Calculated properties

[one-shot HSE06 on r²SCAN+rVV10 orbitals and geometries] free-standing (111) slab of monoclinic (P21/c) Hf0.5Zr0.5O2 with 8 cation layers, Hf and Zr in alternate planes, with 4 H2O taken up on each face per 49 Å² cell (remark: this method missed its lab check; sensitive to the arrangement of H; the k-mesh can miss a band edge): ionisation energy from the bulk band edge (face with the higher vacuum level) = 7.17 eV, ionization energy from the bulk VBM at the surface with the lower vacuum level = 7.03 eV
[r²SCAN+rVV10] a free-standing (010) film of 6 cation layers cut from antipolar orthorhombic (Pbca) ZrO2, indexed on a 10.1 × 5.3 × 5.1 Å cell, with 5 H2O taken up on each face per 51 Å² cell (remark: the same calculation in HSE06 missed its lab check; some molecules are loosely bound and turn easily; sensitive to the arrangement of H; the k-mesh can miss a band edge): ionisation potential from the bulk valence band maximum averaged over the two faces = 6.63 eV
[HSE06 on r²SCAN+rVV10 geometries] a free-standing (110) film of 8 cation layers cut from polar orthorhombic (Pca21) HfO2, polar axis c, at +1.5% biaxial strain, bare (remark: not checked against measurements; the k-mesh can miss a band edge): E_vac − E_VBM averaged over both surfaces = 6.68 eV, electron affinity averaged over both surfaces = 1.48 eV, theoretical band gap (counting any surface states) = 5.21 eV